Computed values

O diffusion along the coincidence interface of Mo(110) with TiN(001), matched at 12:10 surface cells, rotated by 26.2°, TiN strained by -1.9% and -4.1% by RPBE (remark: the same calculation in r2SCAN missed its lab check; an idealized interface) -> activation energy for migration of interstitial O along [-111] 1.18 eV, activation energy for migration of interstitial O along [1-12] 1.18 eV
O diffusion along the Σ9 (114)[1-10] STGB in fcc Ir by RPBE (remark: the same calculation in r2SCAN missed its lab check) -> activation energy for migration of interstitial O along [1-10] 0.39 eV, activation energy for migration of interstitial O along [22-1] 2.44 eV
O diffusion along the coincidence interface of Ir(111) with O-terminated α-quartz SiO2(0001), matched at 13:4 surface cells, rotated by 13.9°, SiO2 strained by -0.4% and -0.4% by r2SCAN (remark: this method missed its lab check; an idealized interface; metastable, as the host can rebuild around the defect; may depend on the cell's width) -> activation energy for migration of interstitial O along [-101] 1.51 eV, activation energy for migration of interstitial O along [1-21] 1.51 eV